Simulation summary

r2SCAN meta-GGA run on Bi2 I1 O4 Tb1 (space group P4/mmm), at 600 kelvin finished: median speed (heat carriers along the worst direction) = 1.5 km/s, median lifetime (heat carriers along the worst direction) = 19 ps
r2SCAN+U run on Rb5LiNiSi2O8 (space group C2/c), at 300 K finished: median speed (heat carriers along the worst direction) = 1.3 km/s, median lifetime (heat carriers along the worst direction) = 3.2 ps
r2SCAN+rVV10 run on Ba1 Gd2 S4 (space group Pnma), at 600 kelvin finished: median speed (heat carriers along the worst direction) = 1.5 km/s, median lifetime (heat carriers along the worst direction) = 10 ps
r2SCAN meta-GGA run on cadmium(II) oxalate (space group P21/c), at 300 kelvin finished: median speed (heat carriers along the best direction) = 3.1 km/s, median lifetime (heat carriers along the best direction) = 5.4 ps
r2SCAN meta-GGA run on Ba3Sc2O5S (space group P4/mmm), at 600 K finished: median speed (heat carriers along the worst direction) = 2.0 km/s, median lifetime (heat carriers along the worst direction) = 4.0 ps
r2SCAN+rVV10 run on P1 S1 Se3 Y1 (space group P-1), at 300 kelvin finished: median speed (heat carriers along the best direction) = 1.5 km/s, median lifetime (heat carriers along the best direction) = 6.2 ps
r2SCAN+rVV10 run on Ge2 Sb1 Se3 (space group P21/m), at 300 kelvin finished: median speed (heat carriers along the worst direction) = 1.1 km/s, median lifetime (heat carriers along the worst direction) = 19 ps
r2SCAN meta-GGA run on SrZnSbF (space group P4/nmm), at 300 K (remark: These force constants put the top of the spectrum at 290 cm⁻¹, where frozen waves give 316, so the fit is doubtful) finished: median speed (heat carriers along the worst direction) = 1.3 km/s, median lifetime (heat carriers along the worst direction) = 6.9 ps